* decomposition of adsorbed Ru(tmm)(CO)2 to adsorbed Ru(CO)2 and adsorbed trimethylenemethane on Ru(10-15), tmm: trimethylenemethane: harmonic transition-state theory on rev-vdW-DF2 (remark: this method missed its lab check on barriers; the saddle is mainly another motion than the bond's breaking) log10 of the forward rate constant in s⁻¹ at 200 °C 10.1, log10 of the forward rate constant in s⁻¹ at 300 °C 10.6, log10 of the forward rate constant in s⁻¹ at 400 °C 11.0, log10(k_rev/s⁻¹) at 300 °C, per site at unit coverages 8.8
* the gas-phase dissociative ionization e⁻ + MoH(CO)3 → Mo(CO)3⁺ + H + 2 e⁻: ωB97M-V//ωB97X-D3(BJ) (remark: not checked against measurements) 0 K thermochemical threshold energy 9.57 eV
* rutile TiO2 with 2 Ti replaced by Dy and 1 oxygen vacancy in a supercell of 12 formula units, lowest-energy config. found, stress = 0, SG P1, ideal rutile axes, a ≤ b: PBEsol (remark: not checked against measurements; the rutile cell is partly reconstructed; the rutile cell can't hold a distortion that may lower it; undoped rutile TiO2 comes out much too soft; includes local shifts around the defects) average Ti polar off-centering along a 0.041 angstrom, avg. Ti polar shift ∥ b 0.050 angstrom, mean polar off-centring of titanium along the c axis 0.020 angstrom
* amorphous indium gallium oxide with an atomic In:Ga ratio of 3:1, O atom (neighbours Ga at 1.85 Å (which has 4 O), In at 2.17 Å (5 O), In at 2.23 Å (6 O), In at 2.56 Å (6 O); 2.81 Å from the defect) at interstitial H (charge -1; as H on metal; nearest metals In at 1.9 Å, In at 2.0 Å, Ga at 2.8 Å, Ga at 3.2 Å and In at 3.4 Å): LAK ΔSCF on r2SCAN geometries (remark: not checked against measurements; a learned potential made the glass; usually not the lowest form at this charge; without the cell's charged background, about 0.2 eV higher per unit of positive charge) O 1s core-level binding energy shift relative to the O average in the defect-free film -0.03 eV
* tungstenite (S2W) (space group P63/mmc), interstitial B atom (B(i)): r2SCAN+rVV10 with HSE06 band edges (remark: a lower state may be missing; a charge may not be stable) (+/0) level relative to the valence band maximum 0.36 eV, (+/0) level's depth below the conduction band minimum 1.22 eV, (0/-) level relative to the valence band maximum 0.58 eV, (0/-) level's depth below the conduction band minimum 1.00 eV
* 2H-WSe2 (P63/mmc) with N on 2.08% of the Se sites (6.7×10²⁰ cm⁻³), bulk layered crystal, periodic array of neutral dopants, at the undoped r2SCAN+rVV10 lattice, no spin-orbit coupling: LAK on r2SCAN+rVV10 geometries (remark: not checked against measurements; its carriers are neither clearly free nor bound) ΔEC on doping (host-core aligned) 0.070 eV, remaining spectral weight at the bottom of the conduction band 93 %, proportion of the CBM wavefunction residing on N 0.2 %, CB edge exchange splitting (minority spin minus majority spin) 0.020 eV
* amorphous gallium zinc oxide with an atomic Ga:Zn ratio of 2:1, O atom (bonded to 1 Ga and 2 Zn; 1.59 Å from the defect) at interstitial H (charge +1; as a hydroxyl; nearest metals Zn at 2.3 Å, Ga at 2.4 Å, Zn at 2.6 Å, Zn at 2.8 Å and Ga at 3.1 Å): r2SCAN (remark: such values missed their lab check; a learned potential made the glass) ¹⁷O quadrupolar coupling constant C_Q 3.49 MHz, EFG tensor asymmetry 0.74
* CH3CH dissociation into CH3 and CH on the Ni-terminated (100) surface of δ-Ni2Si (lattice axes b < a < c): optB88-vdW//rev-vdW-DF2 (remark: not checked against measurements) surface reaction energy ΔE, each adsorbate in its own cell 0.38 eV
* a-SiOCN (11 at.% H, Si40O40N18C10H14 supercell), reaction Si-N + H2O → Si-OH + H-N of one molecule with one Si-N bond, cleavage of one typical 1.72 Å bond between the attacked Si (bonded to 2 O, 2 N) and N (bonded to 3 Si, at 122° and 127° to the cleaved bond): rev-vdW-DF2 on r2SCAN+rVV10 geometries (remark: not checked against measurements; the glass is a bond-switching model) relative energy ΔE of the reactant complex (free gas + empty glass = 0) -0.23 eV
* reaction AlCpI* → AlI* + (Cp)* on Al/Rh-terminated RhAl(110): harmonic transition-state theory on rev-vdW-DF2 (remark: this method missed its lab check on barriers) log10 of the forward rate constant in s⁻¹ at 200 °C 10.3, log10 of the forward rate constant in s⁻¹ at 300 °C 10.9, log10 of the forward rate constant in s⁻¹ at 400 °C 11.3, log10(k_rev/s⁻¹) at 300 °C, per site at unit coverages 10.5
* wurtzite GaN with Sc on 45.8% of the cation sites, stress-free, one quasi-random Ga26Sc22N48 cell, single domain: LDA (remark: not checked against measurements) piezoelectric modulus e33 2.40 C m⁻², piezoelectric modulus e31 -0.62 C m⁻², piezoelectric modulus e15 -0.24 C m⁻², substrate-clamped piezoelectric coefficient (e31,f) -2.49 C m⁻²
* reaction of HF with Si(SiH3)3(OSiH3) in water to give SiF(SiH3)2(OSiH3) and SiH4, 1 M undissociated species in pure water, implicit solvent only: DLPNO-CCSD(T)/CBS//B3LYP-D4 plus ωB97M-V/SMD solvation (remark: checked against only a few measurements; the continuum hydrates HF too weakly) change in Gibbs energy on reaction at 25 °C -124.7 kJ/mol
* bimolecular oxidative-addition reaction between CuI(g) and HCl(g) producing CuHClI(g): transition-state theory with Eckart tunneling on ωB97M-V//ωB97X-D3(BJ) (remark: this method missed its lab check on rates; needs a change of spin, so may be far slower; may be far slower at low pressure; a path in another spin may be far faster) log10 of the high-pressure-limit rate constant (cm³ molecule⁻¹ s⁻¹) for the triplet pathway at 100 °C -46.7, log10 of the high-pressure-limit rate constant (cm³ molecule⁻¹ s⁻¹) for the triplet pathway at 200 °C -39.1, log10 of the high-pressure-limit rate constant (cm³ molecule⁻¹ s⁻¹) for the triplet pathway at 300 °C -34.2, log10 of the high-pressure-limit rate constant (cm³ molecule⁻¹ s⁻¹) for the triplet pathway at 400 °C -30.7
* monoclinic β polymorph of Ga2O3 (C2/m) with O-site Br doping (site fraction 2.78%, dopant density 1.6×10²¹/cm³), periodic array of neutral dopants, site beside 3 Ga (1 of them tetrahedral), at the undoped r2SCAN lattice, no spin-orbit coupling: LAK on r2SCAN geometries (remark: not checked against measurements; forms that distort the whole host were lower) root-mean-square matrix element for electron scattering by dopants, multiplied by the cell volume, at wavevector transfer 0.67 Å⁻¹ and 1.21 eV from the band edge 54 eV Å³
* the aqueous half-reaction [MoCl(OH)3(H2O)2] + H⁺ + e⁻ ⇌ [MoCl(OH)2(H2O)3]: LC-ωPBE-D3(BJ)/SMD//B3LYP-D4 with no outer waters (remark: the same calculation in ωB97M-V/SMD missed its lab check; the method's mean absolute error on like measurements is 0.44 V) standard redox potential (vs. SHE) -0.22 V
* m-HfO2, complex of F incorporated on the O sublattice and an O monovacancy (FO–VO), 4-fold Hf-coordinated O site (mean distance 2.20 Å) and 3-fold Hf-coordinated O site (mean distance 2.08 Å), total magnetic moment 0 μB for q = +1 and 1 μB for q = 0: DD-r2SCAN (remark: from an extrapolated curve; such barriers missed their lab check, and real ones can be far lower) classical electron trapping barrier from configuration-coordinate potential energy curves, defect charge +1 before capture 0.03 eV